Calculated properties

| formula | symmetry | case | method | remark | result |
|---|---|---|---|---|---|
| diffusion of the O interstitial or interstitialcy along the Σ7 (21-30) twin boundary in WC-type TaN | - | - | RPBE | not checked against measurements | energy barrier to migration along [0001] 1.38 eV; energy barrier to migration along [4-510] 4.22 eV; lowest-direction migration energy relative to bulk -2.38 eV; migration barrier in the easiest direction minus the bulk's, plus the segregation energy -6.02 eV |
| Ti₃SiC₂ (titanium silicon carbide) | P6₃/mmc | beryllium interstitial migration | PBEsol on r²SCAN geometries | not checked against measurements | Em in the (001) plane 0.90 eV; upper bound on the migration barrier for three-dimensional diffusion 4.61 eV; solution energy at the highest saddle point, relative to bulk Be 1.29 eV |
| TiSi2 | Cmcm | Ge migration by the interstitial mechanism, axes a < c < b | RPBE on r²SCAN geometries | not checked against measurements | activation energy for migration in the [001] direction 1.29 eV; Em in the (010) plane 1.65 eV; 3D migration barrier 1.74 eV; solution energy at the highest saddle point, relative to bulk Ge 5.80 eV; energy of the true interstitial relative to the lowest-energy configuration, in which it occupies a host site 1.18 eV; Em for the direct interstitial mechanism, solute never residing on a host site 0.81 eV |
| MoC (molybdenum monocarbide) | P-6m2 | calcium diffusing by the vacancy mechanism, Mo-site substitutional–vacancy pair, vacancy also on the Mo site | RPBE on r²SCAN geometries | not checked against measurements; activation energies built on it missed their lab check | Em in the (001) plane 3.82 eV; upper bound on the migration barrier for three-dimensional diffusion 3.84 eV; highest transition-state energy among the impurity hops, referenced to the ground-state impurity–vacancy complex 1.21 eV |
| Mo3Si | Pm-3n | Sn migration by the vacancy mechanism, on Mo's site, paired with a vacancy of Mo | PBEsol on r²SCAN geometries | not checked against measurements; an upper bound; activation energies built on it missed their lab check | activation energy for migration in the [010] direction 3.53 eV; upper bound on the migration barrier for three-dimensional diffusion 3.75 eV; highest transition-state energy among the impurity hops, referenced to the ground-state impurity–vacancy complex 1.99 eV |
| OsAl | Pm-3m | yttrium diffusing by the vacancy mechanism, Os-site substitutional–vacancy pair, vacancy also on the Os site | optB86b-vdW on r²SCAN geometries | not checked against measurements; an upper bound; activation energies built on it missed their lab check | 3D migration barrier 2.66 eV; highest transition-state energy among the impurity hops, referenced to the ground-state impurity–vacancy complex 0.98 eV |
| WC (tungsten carbide) | P-6m2 | antimony interstitial migration | DFT-r2SCAN | not checked against measurements | Em in the (001) plane 4.26 eV; upper bound on the migration barrier for three-dimensional diffusion 5.92 eV; solution energy at the highest saddle point, relative to bulk Sb 17.48 eV |
| diffusion of the interstitial F in bulk CsCl-type RhAl | - | - | DFT-PBEsol | not checked against measurements | diffusion barrier 0.50 eV |
| diffusion of the pair of substitutional Cu and a vacancy on Ti sites along the Σ11 (113)[1-10] symmetric tilt grain boundary in rock-salt TiN | - | - | RPBE | not checked against measurements | energy barrier to migration along [1-10] 1.81 eV; energy barrier to migration along [33-2] 2.21 eV; lowest-direction migration energy relative to bulk -0.81 eV; migration barrier in the easiest direction minus the bulk's, plus the segregation energy -2.80 eV |
| V₂AlC (vanadium aluminum carbide) | P6₃/mmc | cadmium diffusing by the vacancy mechanism, Al-site substitutional–vacancy pair, vacancy also on the Al site | PBEsol on r²SCAN geometries | not checked against measurements; activation energies built on it missed their lab check | Em in the (001) plane 0.78 eV; highest transition-state energy among the impurity hops, referenced to the ground-state impurity–vacancy complex 0.65 eV |
| Ta5N6 | P63/mcm | Cd migration by the interstitial mechanism | DFT-r2SCAN | not checked against measurements; the ideal crystal is unstable in this method; may be a little too low, as the path may rely on the cell's periodic images | Em in the (001) plane 4.38 eV; upper bound on the migration barrier for three-dimensional diffusion 8.75 eV; solution energy at the highest saddle point, relative to bulk Cd 8.66 eV |
| ScAl | Pm-3m | Ru migration by the vacancy mechanism, on Al's site, paired with a vacancy of Al | DFT-r2SCAN | not checked against measurements; the whole cell distorts, so it may depend on the cell's size; an upper bound; activation energies built on it missed their lab check | 3D migration barrier 2.90 eV; highest transition-state energy among the impurity hops, referenced to the ground-state impurity–vacancy complex 2.71 eV |
| bromellite (beryllium oxide) | - | lithium interstitial migration, path: the lowest for long-range travel within one plane, charge +1 | DFT-r2SCAN | not checked against measurements | activation energy for migration 1.38 eV; migration volume (positive if pressure raises the barrier) 3.7 Å3; biaxial strain sensitivity of the activation energy for migration, (001) plane, tension positive 47 meV/%; strain derivative of the migration barrier for uniaxial stress along [100] (tensile strain positive) 18 meV/% |
| NbSi₂ (niobium disilicide) | P6₂22 | palladium interstitial migration | PBEsol on r²SCAN geometries | not checked against measurements | activation energy for migration in the [100] direction 1.28 eV; 3D migration barrier 1.72 eV; solution energy at the highest saddle point, relative to bulk Pd 3.94 eV |
| Nb | Im-3m | Zn migration by the interstitial mechanism | optB86b-vdW on r²SCAN geometries | not checked against measurements; activation energies built on it missed their lab check | 3D migration barrier 0.14 eV |
| IrO₂ (iridium oxide) | P4₂/mnm | cobalt interstitial migration | HSE06 on r²SCAN geometries | not checked against measurements; a hybrid on so coarse a k-mesh is unreliable in a metal | activation energy for migration in the [001] direction -0.05 eV |